Computed values

PBEsol+DMFT gives HfTiNi₂Ge₄ (P4mm) a largest paramagnetic-state d-shell local moment at long times of 0.152 Bohr magnetons, a max. d-shell μ_inst of 1.624 Bohr magnetons and a m*/m_band of 1.224.

PBEsol+DMFT predicts that WCo₃Cu₂ (P4/mmm) has a largest paramagnetic-state d-shell local moment at long times of 1.317 Bohr magnetons, a max. d-shell μ_inst of 1.745 Bohr magnetons and a m*/m_band of 3.006.

PBEsol+DMFT gives TiCo2Ga (Fm-3m) (+4.5% biaxial strain in the (001) plane) a largest paramagnetic-state d-shell local moment at long times of 0.377 Bohr magnetons, a max. d-shell μ_inst of 1.581 Bohr magnetons and a m*/m_band of 1.792.

PBEsol+DMFT predicts that Rh₄Ni (C2/m) has a largest paramagnetic-state d-shell local moment at long times of 0.289 Bohr magnetons, a max. d-shell μ_inst of 1.313 Bohr magnetons and a m*/m_band of 1.432.

PBEsol+DMFT gives MoNbAl2 (P4/mmm) a largest paramagnetic-state d-shell local moment at long times of 0.151 Bohr magnetons, a max. d-shell μ_inst of 1.740 Bohr magnetons and a m*/m_band of 1.125.

PBEsol+DMFT gives MgMoCl₆ (R3̄) a largest paramagnetic-state d-shell local moment at long times of 1.845 Bohr magnetons, a max. d-shell μ_inst of 2.272 Bohr magnetons and a m*/m_band of 3.828.

PBEsol+DMFT predicts that MoAlC (P4/nmm) has a largest paramagnetic-state d-shell local moment at long times of 0.064 Bohr magnetons, a max. d-shell μ_inst of 1.728 Bohr magnetons and a m*/m_band of 1.065.

PBEsol+DMFT gives Ta₂V₂CN (Pm) a largest paramagnetic-state d-shell local moment at long times of 0.188 Bohr magnetons, a max. d-shell μ_inst of 1.813 Bohr magnetons and a m*/m_band of 1.218.

PBEsol+DMFT predicts that V₄Cu₂CN (P3̄m1) has a largest paramagnetic-state d-shell local moment at long times of 0.218 Bohr magnetons, a max. d-shell μ_inst of 1.844 Bohr magnetons and a m*/m_band of 1.246.

PBEsol+DMFT predicts that ScTiMn4 (F-43m) has a largest paramagnetic-state d-shell local moment at long times of 0.615 Bohr magnetons, a max. d-shell μ_inst of 2.107 Bohr magnetons and a m*/m_band of 1.639.

PBEsol+DMFT gives Lu₆CoRhNi₄ (I4/mmm) a largest paramagnetic-state d-shell local moment at long times of 0.454 Bohr magnetons, a max. d-shell μ_inst of 1.479 Bohr magnetons and a m*/m_band of 1.314.

PBEsol+DMFT gives gamma''-NbNi3 (I4/mmm) a largest paramagnetic-state d-shell local moment at long times of 0.068 Bohr magnetons, a max. d-shell μ_inst of 1.745 Bohr magnetons and a m*/m_band of 1.260.

PBEsol+DMFT gives P-Ti₃AlC a largest paramagnetic-state d-shell local moment at long times of 0.118 Bohr magnetons, a max. d-shell μ_inst of 1.602 Bohr magnetons and a m*/m_band of 1.184.

PBEsol+DMFT predicts that Ta2NbV2N5 (P3m1) has a largest paramagnetic-state d-shell local moment at long times of 0.050 Bohr magnetons, a max. d-shell μ_inst of 1.684 Bohr magnetons and a m*/m_band of 1.140.

PBEsol+DMFT gives Sc3MoRu2 (P4/mmm) a largest paramagnetic-state d-shell local moment at long times of 0.486 Bohr magnetons, a max. d-shell μ_inst of 1.936 Bohr magnetons and a m*/m_band of 1.199.

PBEsol+DMFT gives CoPtSi (F4̄3m) a largest paramagnetic-state d-shell local moment at long times of 0.166 Bohr magnetons, a max. d-shell μ_inst of 1.380 Bohr magnetons and a m*/m_band of 1.364.